Calculated properties

According to r2SCAN meta-GGA, a Zn atom (bonded to 5 O; to 4 O without the defect; 3.52 Å from the defect) at an O vacancy (charge +2; the missing O was bonded to 3 In; nearest metals In at 2.4 Å, In at 2.5 Å, In at 3.0 Å, Zn at 3.1 Å and In at 3.2 Å) in amorphous oxide with a metal composition of In:Ga:Zn = 3:1:1 (remark: such values missed their lab check; a learned potential made the glass) has a quadrupole coupling C_Q of ⁶⁷Zn of 15.7 MHz and a field-gradient asymmetry η of 0.60. At the rev-vdW-DF2 level, H transfer from adsorbed H$_2$O$_2$ to adsorbed acac, giving Hacac* + OOH*, on Ni(111) (Hacac: acetylacetone (enol), acac: acetylacetonate) (remark: this method missed its lab check; only an estimate, as no saddle converged; a reactant or product has no intact minimum) shows an activation barrier from the separately adsorbed reactants of 0.30 eV. At the RPBE level, Al on Pt's site next to a vacancy of Pt in Pt (Fm-3m) (in the lowest form on its migration path) (remark: the same calculation in PBEsol missed its lab check) shows a relaxation volume of -8.9 Å³. According to r2SCAN+rVV10, a free-standing (100) film of 6 cation layers cut from cubic (fluorite, Fm-3m) CeO2 (with 1 HF taken up on each face per 29 Å² cell) (remark: not checked against measurements) has a mean bond length of OH bound to 2 cations (at the surface) of 2.34 Å and a mean Bader charge of OH bound to 2 cations (at the surface) of -0.61 e. At the HISS level, substitutional Cl at the O site in a-InGaZnO with In:Ga:Zn = 1:3:2 (remark: a learned potential made the glass; not checked against measurements; a lower hop is often missed; one hop doesn't show how mobile it is) shows a standard deviation over sites of the lowest single-hop barrier (charge +1, Cl moves to another place) of 0.80 eV. According to r2SCAN molecular dynamics, the recoil ejection of S from the surface of clean Cu(110) surface after addition of 2.8 S/nm² (kick along the outward normal to the S atom, which has 5 S-Cu bonds to the surface and is outermost, 0.72 nm² cell at 0 K) (remark: not checked against measurements) has an outward kinetic energy left to the S once it has escaped (estimated after a recoil of 5.594 eV) of 0.13 eV and an outward kinetic energy left to the S once it has escaped (estimated after a recoil of 7.57 eV) of 2.23 eV. According to ωB97M-V//r2SCAN+rVV10, the reaction AlMe3 → AlMe2* + Me* (dissociative adsorption) on bare InP(110) (1.47 nm² cell) (remark: not checked against measurements) has an adsorption energy before reaction (negative if bound) of -1.39 eV, a reaction energy (from the separated reactants to the product) of -1.40 eV and a reaction energy (from the separated reactants to the product, at the best site found) of -1.36 eV. According to HSE06 hybrid DFT, interstitial H near the interface of Al2O3 on cation-terminated In0.5Ga0.5As(001) (0.6 Å into the amorphous Al2O3 from interface 1, the upper cation-terminated (001) face of In0.5Ga0.5As against Al2O3, bonded to 1 O at charge +1, bonded to 1 O at charge -1) (remark: one site in one model; the H stays a proton, with its electrons on the stack's own atoms) has a net spin moment (charge state 0) of 1 μB, a length of the H atom's shortest bond, to O (charge state 0) of 0.965 Å, an intrinsic atomic orbital (IAO) charge of the H atom (charge state 0) of 0.38 e and a largest Hirshfeld spin of one atom, on In (charge state 0) of 0.29 μB. According to r2SCAN meta-GGA, a threefold-coordinated Si atom with one dangling bond and three Si neighbours, near the interface between Al$_2$O$_3$ and Si(001) (0.9 Å into the Si from interface 1, the upper (001) face of Si against Al2O3, total charge 0, reaction: Si-H + NH3 → Si-NH2 + H2) (remark: one path at one site in one model; an end point may not be fully relaxed; more than one step, with one saddle converged; not checked against measurements) has a reverse barrier of 1.51 eV. At the ωB97M-V/SMD//B3LYP-D4 level, the first saddle point on the pathway for aqueous-phase Si–N cleavage by HF in a Si(OH)$_3$–NH$_2$ cluster representing silicon nitride (6 further explicit waters, etchant at 1 mol/L, associative path; at this point: Si-F forms) shows a Si-N Wiberg bond order (bond to the leaving group) of 0.53, an intrinsic atomic orbital charge on the central Si of 1.90 e, an intrinsic atomic orbital charge on the leaving N of -0.79 e and a Si-F Wiberg bond order (forming bond) of 0.14. At the optB88-vdW//rev-vdW-DF2 level, the dissociation of adsorbed HCOOH into adsorbed HCOO and H on Rh(211) at an EtCp precoverage of 1.7 nm⁻² (1.78 nm² cell) (remark: the same calculation in rev-vdW-DF2 missed its lab check on clean surfaces' barriers; the clean surface's cell may differ in width) shows an energy of the transition state less that on the clean surface, both relative to the gas of -0.16 eV. According to r2SCAN on HSE06 geometries, Ga on Al's site next to a vacancy of Al in α-Al2O3 (R-3c) (charge 0, spin 3/2, about C1 symmetry, nucleus: O with 4 Al at 1.86 to 2.07 Å, 5.56 Å from the atom with the most spin) (remark: a state with opposed spins is lower; the ground state is unsure) has a quadrupole coupling eQVzz/h of ¹⁷O of 3.37 MHz and a net spin on the atom (in its Voronoi cell) of 0.152 electrons. According to RPBE on r2SCAN geometries, the recoil ejection of Ga(OH) from the surface of GaN(10-10) with a single OH on each outermost Ga and a single H on each outermost N (kick along the outward normal to the group Ga(OH) as a whole, which has 3 Ga-N bonds to the surface and whose Ga lies 2.15 Å below the highest atom, 0.99 nm² cell at 0 K) (remark: not checked against measurements) has a frozen-atom removal energy (to take neutral Ga(OH) far away with every atom frozen) of 5.83 eV. At the r2SCAN+rVV10 on rev-vdW-DF2 geometries level, an ordered monolayer of the sulfonic acid C18H38O3S (R-SO3H → RSO3* + H*, R = octadecyl, H* on a surface anion) on bare rutile TiO2(110) (2.61 molecules per nm², 1 per cell) (remark: this kind of calculation missed its lab check; sensitive to the slab's thickness; such changes were mostly too negative) shows a change in work function on coating (the step in the vacuum level, with no band bending) of -1.06 eV. According to HSE06 on r2SCAN geometries, an O atom (bonded to 1 In and 2 Ga; 3.63 Å from the defect) at an O vacancy holding two H (charge +2; as one H on metal and a hydroxyl; the missing O was bonded to 1 In and 2 Ga; nearest metals Ga at 1.8 Å, In at 2.2 Å, Ga at 2.5 Å, Ga at 3.4 Å and Ga at 3.8 Å) in amorphous oxide with a metal composition of In:Ga:Zn = 2:3:1 (remark: such values missed their lab check; a learned potential made the glass) has a quadrupole coupling C_Q of ¹⁷O of 4.56 MHz. According to HSE06-D3(BJ)//r2SCAN+rVV10, the reaction Zn* + 2 F* + 2 CF3COOH(g) → Zn vacancy + Zn(CF3COO)2(g) + 2 HF(g) at a top Zn atom (originally bonded to 5 F) on ZnF$_2$ (110) (1.65 nm² cell) (remark: r2SCAN+rVV10 missed its lab check on which materials etch) has an overall reaction energy per atom removed of 3.11 eV. At the r2SCAN-D4/SMD//B3LYP-D4 level, Ge-Si bond breaking by H2O, with assistance from NH$_3$, in the water-solvated Ge(SiH$_3$)$_3$-SiH$_3$ cluster model of SiGe (3 further explicit waters, etchant at 1 mol/L, direct path with no adduct) (remark: this method missed its lab check; the change with temperature is unreliable; ωB97M-V's barriers for Ge and SiGe are far above those from measured etch rates) shows a log10 of the Eyring rate per bond in s⁻¹ (80 °C, 1 mol/L of etchant) of -14.3. According to r2SCAN meta-GGA, an additional S atom in a-Ta$_2$N (in one cell, at the most stable site, with nearby atoms Ta 2.57, Ta 2.57, Ta 2.58, Ta 2.62, Ta 2.66, Ta 2.66 Å away) (remark: a most stable site has a host atom moved to another place, and a lower one may have been missed; a learned potential made the glass) has a vibrational frequency of S in the fixed host (lowest of three modes) of 226 cm⁻¹, a vibrational frequency of S in the fixed host (middle of three modes) of 274 cm⁻¹ and a vibrational frequency of S in the fixed host (highest of three modes) of 319 cm⁻¹. According to r2SCAN+rVV10, a wurtzite Al$_{0.67}$Sc$_{0.33}$N(0001) thin-film capacitor with its top and bottom Al(111) electrodes shorted together (8 cation planes thick, ordered alloy with zigzag chains of the rarer cation, fcc Al strained to fit the film, abrupt single-domain model, polarized from bottom to top, with one N moved from the film's outermost layer into the electrode at the bottom interface, one per 55 Å², neutral cell) (remark: not checked against measurements; an electrode reconstructed) has an energy to move that N into the electrode of 1.77 eV, a number of electrons that the defect gives the bottom electrode's own atoms (Bader) of -1.69, a number of electrons that the defect gives the top electrode's own atoms (Bader) of 0.04, a Bader charge of the moved N of -2.45 e and a depth of the moved N past the electrode's first metal plane of 0.55 Å. At the HISS level, Zn substituted for the threefold-coordinated Al of a dangling bond backed by three N, near the interface of Si$_3$N$_4$ with the polar faces of Al$_{0.25}$Ga$_{0.75}$N (0.7 Å into the Al0.25Ga0.75N from interface 1, the metal face, (0001), of Al0.25Ga0.75N against Si3N4) (remark: one site in one model; shallow levels aren't counted) shows a stable charge across the gap of Al0.25Ga0.75N of 0.00 e. According to HSE06 hybrid DFT, Rh substituting for Al ($\mathrm{Rh_{Al}}$) in Ga$_3$AlP$_4$ (P-43m, #215) (an ordered alloy) has a distance from the Rh atom to its nearest neighbour, P (charge -2) of 2.30 Å and a displacement of the Rh atom from the lattice site (charge -2) of 0.19 Å. At the RPBE on r2SCAN geometries level, Re impurity in TiSi$_2$ (Cmcm, #63) (rich limits set by the pure elements or spontaneous vacancies, ignoring other compounds) (remark: the same calculation in r2SCAN missed its lab check; this route is in doubt) shows an equilibrium activation energy of diffusion by Ti vacancies, from its most stable site (Ti-rich) of 8.11 eV and an equilibrium activation energy of diffusion by Ti vacancies, from its most stable site (Si-rich) of 5.15 eV. At the r2SCAN with semicore states level, a Zn atom (bonded to 4 O at 1.94 to 2.14 Å) in amorphous Ga-Zn oxide (Ga:Zn = 1:5) (defect-free, quenched sample 6) (remark: such values missed their lab check; a learned potential made the glass) shows a quadrupole coupling C_Q of ⁶⁷Zn of -18.9 MHz. At the r2SCAN on r2SCAN+rVV10 geometries level, a C atom (bonded to O and 2 C) of intact adsorbed hexafluoroacetylacetone (enol) on clean MgO(100) slab (coverage 0.71 per nm²) (remark: at best metastable, as a reacted form is lower; a bond of the surface opens; less sure, as electrons probably drifted into a level that the hole pulls down) shows a Bader charge of C (with the core hole, counting its charge) of -0.37 e and an adsorbate's gain of Bader electrons with the core hole (which overstates the charge transfer) of 0.21.